Ge3Si3N8 (P-6), C substituting for Ge, 1 in 6 | PBEsol | median optical excitation energy: 8.851 eV
Pb2 Sr1 Te3 (No. 164) | MACE-MPA-0 (machine-learned potential) | VRH shear modulus G: 20.82 GPa | VRH Young's modulus: 52.64 GPa | single-crystal elastic constant C11: 63.90 GPa | single-crystal elastic constant C12: 20.25 GPa | single-crystal elastic constant C13: 27.91 GPa | single-crystal elastic constant C33: 54.81 GPa
Al1 Pt1 Zr1 (No. 190), neutral Xeᵢ, 36-atom host supercell | r²SCAN (remark: doubtful: the average over energy may be far from the value at the Fermi level itself, and can even change the other way) | density of states within about 0.4 eV of the Fermi energy: 0.394 states/eV per atom
Pt1 Si1 Ti1 (No. 62), Mn_Pt, on 1 of 8 sublattice sites | r2SCANh (remark: doubtful) | calculated highest occupied to lowest unoccupied eigenvalue gap: 0.113 eV